Within LAK on r²SCAN geometries, an O atom (bonded to 2 In, 1 Ga and 1 Zn; 2.94 Å from the defect) at interstitial H (charge +1; as a hydroxyl; nearest metals Ga at 2.5 Å, In at 2.5 Å, In at 2.5 Å, Zn at 2.7 Å and In at 3.3 Å) in amorphous 4:1:1 indium-gallium-zinc oxide (remark: such values missed their lab check; a learned potential made the glass; the sign means little, as η is near 1) is found to have a quadrupole coupling C_Q of ¹⁷O of -2.82 MHz.
An O atom (bonded to 1 In and 3 Ga at 1.84 to 2.33 Å) in amorphous InGaZnO4 cooled from the melt at 3 K/ps (sample 8, generated by quenching, no defect introduced) was studied in r²SCAN with semicore states (remark: such values missed their lab check; a learned potential made the glass), where its quadrupole coupling C_Q of ¹⁷O equals 3.52 MHz.
An O atom (bonded to 2 In, 1 Ga and 1 Zn; 2.60 Å from the defect) at interstitial H (charge -1; as a hydroxyl; nearest metals In at 2.7 Å, In at 2.8 Å, In at 2.9 Å, Ga at 2.9 Å and Ga at 2.9 Å) in amorphous In-Ga-Zn oxide (In:Ga:Zn = 2:1:1) was studied in r2SCAN (remark: such values missed their lab check; a learned potential made the glass; metals trap two of the electrons, and in HSE06 such forms are almost never as stable as charge +1; includes a lasting rearrangement of the glass), where its quadrupole coupling C_Q of ¹⁷O equals -1.25 MHz and its field-gradient asymmetry η equals 0.65.
Within HSE06 on r²SCAN geometries, an O atom (bonded to 3 In; to 3 In and 1 Zn without the defect; 2.42 Å from the defect) at an O vacancy (charge +2; the missing O was bonded to 4 In; nearest metals In at 2.1 Å, In at 2.3 Å, In at 2.3 Å, In at 2.6 Å and Zn at 3.0 Å) in amorphous In-Zn oxide (In:Zn = 1:1) (remark: such values missed their lab check; a learned potential made the glass) is found to have a quadrupole coupling C_Q of ¹⁷O of 4.58 MHz.
Within r2SCAN, an O atom (bonded to 2 In and 1 Ga; 3.30 Å from the defect) at an O vacancy (charge 0; the missing O was bonded to 1 In and 3 Ga; nearest metals In at 1.8 Å, Ga at 2.0 Å, Ga at 2.3 Å, Ga at 2.3 Å and Zn at 3.5 Å) in amorphous In-Ga-Zn oxide (In:Ga:Zn = 2:3:1) (remark: such values missed their lab check; a learned potential made the glass) is found to have a quadrupole coupling C_Q of ¹⁷O of 5.26 MHz and a field-gradient asymmetry η of 0.50.
Within r2SCAN, an O atom (bonded to 2 In, 1 Ga and 1 Zn at 1.99 to 2.29 Å) in amorphous In-Ga-Zn oxide (In:Ga:Zn = 2:1:2) (defect-free, quenched sample 1) (remark: such values missed their lab check; a learned potential made the glass) is found to have a quadrupole coupling C_Q of ¹⁷O of 1.66 MHz and a field-gradient asymmetry η of 0.54.
An O atom (bonded to 1 In, 1 Ga and 1 Zn; 3.36 Å from the defect) at an O vacancy holding one H (charge +1; as H on metal; the missing O was bonded to 2 In and 2 Zn; nearest metals In at 2.0 Å, Zn at 2.2 Å, In at 2.3 Å, Zn at 2.6 Å and In at 3.4 Å) in amorphous 4:2:3 indium-gallium-zinc oxide was studied in HSE06 on r²SCAN geometries (remark: such values missed their lab check; a learned potential made the glass), where its quadrupole coupling C_Q of ¹⁷O equals 4.37 MHz.
Within r2SCAN, an O atom (bonded to 3 Ga; 3.15 Å from the defect) at an O vacancy (charge +2; the missing O was bonded to 3 Ga; nearest metals Ga at 2.6 Å, Ga at 2.8 Å, Ga at 2.8 Å, Ga at 3.0 Å and Ga at 3.2 Å) in Ga2O3 (amorphous) (remark: such values missed their lab check; a learned potential made the glass) is found to have a quadrupole coupling C_Q of ¹⁷O of 5.84 MHz and a field-gradient asymmetry η of 0.13.
An O atom (of a hydroxyl; neighbours In at 2.16 Å (which has 5 O), In at 2.27 Å (6 O); H at 0.980 Å; 0.98 Å from the defect) at interstitial H (charge -1; as a hydroxyl; nearest metals In at 2.7 Å, In at 2.7 Å, In at 2.9 Å, In at 3.0 Å and Ga at 3.0 Å) in amorphous 3:1:1 indium-gallium-zinc oxide was studied in LAK on r²SCAN geometries (remark: such values missed their lab check; a learned potential made the glass; metals trap two of the electrons, and in HSE06 such forms are almost never as stable as charge +1), where its quadrupole coupling C_Q of ¹⁷O equals -5.78 MHz and its field-gradient asymmetry η equals 0.54.
An O atom (bonded to 3 Ga; 2.84 Å from the defect) at an O vacancy holding one H (charge +1; as H on metal; the missing O was bonded to 1 In, 1 Ga and 2 Zn; nearest metals Ga at 1.7 Å, Zn at 2.1 Å, Zn at 2.3 Å, In at 2.8 Å and Ga at 3.5 Å) in amorphous 1:3:2 indium-gallium-zinc oxide was studied in LAK on r²SCAN geometries (remark: such values missed their lab check; a learned potential made the glass), where its quadrupole coupling C_Q of ¹⁷O equals 5.75 MHz.
An O atom (bonded to 3 In and 1 Zn; 3.74 Å from the defect) at an O vacancy holding two H (charge 0; as two H on metals; the missing O was bonded to 1 In and 3 Zn; nearest metals Zn at 1.9 Å, Zn at 1.9 Å, In at 2.1 Å, Zn at 2.2 Å and In at 3.6 Å) in amorphous In-Ga-Zn oxide (In:Ga:Zn = 5:1:6) was studied in LAK on r²SCAN geometries (remark: such values missed their lab check; a learned potential made the glass; the sign means little, as η is near 1), where its quadrupole coupling C_Q of ¹⁷O equals -1.67 MHz.
Within HSE06 on r²SCAN geometries, an O atom (bonded to 4 In; 3.94 Å from the defect) at an O vacancy (charge +2; the missing O was bonded to 4 In; nearest metals In at 2.1 Å, In at 2.2 Å, In at 2.9 Å, In at 3.0 Å and In at 3.9 Å) in In2O3 (amorphous) (remark: such values missed their lab check; a learned potential made the glass) is found to have a quadrupole coupling C_Q of ¹⁷O of -2.09 MHz.
Within HSE06 on r²SCAN geometries, an O atom (bonded to 1 Ga and 2 Zn; to 1 In, 1 Ga and 2 Zn without the defect; 3.31 Å from the defect) at an O vacancy (charge 0; the missing O was bonded to 1 In, 1 Ga and 2 Zn; nearest metals Zn at 1.6 Å, Zn at 1.7 Å, In at 2.1 Å, Ga at 2.9 Å and Ga at 3.7 Å) in amorphous 1:1:2 indium-gallium-zinc oxide (remark: such values missed their lab check; a learned potential made the glass; includes a lasting rearrangement of the glass) is found to have a quadrupole coupling C_Q of ¹⁷O of 4.33 MHz.
An O atom (bonded to 1 In and 2 Ga at 1.84 to 2.43 Å) in amorphous indium gallium oxide with an atomic In:Ga ratio of 1:1 (sample 4, generated by quenching, no defect introduced) was studied in r²SCAN with semicore states (remark: such values missed their lab check; a learned potential made the glass), where its quadrupole coupling C_Q of ¹⁷O equals 5.17 MHz.
An O atom (bonded to 1 In and 3 Zn at 2.00 to 2.19 Å) in amorphous 1:1:4 indium-gallium-zinc oxide (sample 2, generated by quenching, no defect introduced) was studied in HSE06 on r²SCAN geometries (remark: such values missed their lab check; a learned potential made the glass), where its quadrupole coupling C_Q of ¹⁷O equals 2.23 MHz.
Within LAK on r²SCAN geometries, an O atom (bonded to 1 In, 2 Ga and 1 Zn; 3.17 Å from the defect) at interstitial H (charge -1; as a hydroxyl; nearest metals Zn at 2.3 Å, Ga at 2.4 Å, Zn at 2.9 Å, In at 2.9 Å and Ga at 3.0 Å) in amorphous 1:2:1 indium-gallium-zinc oxide (remark: such values missed their lab check; a learned potential made the glass; metals trap two of the electrons, and in HSE06 such forms are almost never as stable as charge +1; includes a lasting rearrangement of the glass) is found to have a quadrupole coupling C_Q of ¹⁷O of -3.08 MHz.
Within LAK on r²SCAN geometries, an O atom (neighbours Ga at 1.86 Å (which has 4 O), Ga at 1.94 Å (3 O), Zn at 1.94 Å (4 O); 3.08 Å from the defect) at an O vacancy (charge 0; the missing O was bonded to 1 Ga and 2 Zn; nearest metals Ga at 1.4 Å, Zn at 1.6 Å, Zn at 2.2 Å, Ga at 3.1 Å and Ga at 3.5 Å) in amorphous gallium zinc oxide with an atomic Ga:Zn ratio of 1:1 (remark: such values missed their lab check; a learned potential made the glass) is found to have a quadrupole coupling C_Q of ¹⁷O of 3.80 MHz and a field-gradient asymmetry η of 0.74.
An O atom (bonded to 3 In and 1 Zn; 3.72 Å from the defect) at interstitial H (charge -1; as a hydroxyl; nearest metals Ga at 2.4 Å, In at 2.6 Å, In at 2.7 Å, Zn at 3.3 Å and In at 3.6 Å) in amorphous 3:1:2 indium-gallium-zinc oxide was studied in r2SCAN (remark: such values missed their lab check; a learned potential made the glass; it may ionize in a larger cell; metals trap two of the electrons, and in HSE06 such forms are almost never as stable as charge +1), where its quadrupole coupling C_Q of ¹⁷O equals 4.14 MHz and its field-gradient asymmetry η equals 0.24.
Within LAK on r²SCAN geometries, an O atom (bonded to 3 In and 1 Zn; 3.03 Å from the defect) at an O vacancy holding two H (charge 0; as two H on metals; the missing O was bonded to 1 In and 3 Zn; nearest metals Zn at 1.9 Å, Zn at 2.1 Å, Zn at 2.2 Å, In at 2.3 Å and Zn at 3.0 Å) in amorphous indium zinc oxide with an atomic In:Zn ratio of 1:3 (remark: such values missed their lab check; a learned potential made the glass) is found to have a quadrupole coupling C_Q of ¹⁷O of 1.60 MHz.
Within LAK on r²SCAN geometries, an O atom (bonded to 3 In and 1 Zn; 2.73 Å from the defect) at an O vacancy (charge 0; the missing O was bonded to 3 In and 2 Zn; nearest metals In at 1.5 Å, Zn at 2.2 Å, Zn at 2.3 Å, In at 2.6 Å and In at 2.6 Å) in amorphous indium zinc oxide with an atomic In:Zn ratio of 1:5 (remark: such values missed their lab check; a learned potential made the glass) is found to have a quadrupole coupling C_Q of ¹⁷O of 3.63 MHz.
Within r2SCAN, an O atom (bonded to 1 In, 1 Ga and 2 Zn at 1.85 to 2.63 Å) in amorphous 1:3:6 indium-gallium-zinc oxide (sample 2, generated by quenching, no defect introduced) (remark: such values missed their lab check; a learned potential made the glass) is found to have a quadrupole coupling C_Q of ¹⁷O of 2.85 MHz and a field-gradient asymmetry η of 0.53.
An O atom (bonded to 3 In and 1 Zn; to 3 In without the defect; 3.63 Å from the defect) at an O vacancy holding one H (charge +1; as H on metal; the missing O was bonded to 3 In and 1 Zn; nearest metals Zn at 1.6 Å, In at 2.1 Å, In at 2.6 Å, Zn at 3.0 Å and In at 3.0 Å) in amorphous 5:1:3 indium-gallium-zinc oxide was studied in r2SCAN (remark: such values missed their lab check; a learned potential made the glass), where its quadrupole coupling C_Q of ¹⁷O equals 3.39 MHz and its field-gradient asymmetry η equals 0.69.